A $\mathrm{Cu_{Sb}}$ center in orthorhombic Sb$_{2}$Se$_{3}$ (at the 4c position, 5 × Se at ⟨d⟩ = 2.84 Å) was studied in hybrid DFT (HSE06) (remark: this charge state isn't settled), where its distance from the Cu atom to its nearest neighbour, Se (charge -4) equals 2.38 Å and its displacement of the Cu atom from the lattice site (charge -4) equals 0.93 Å.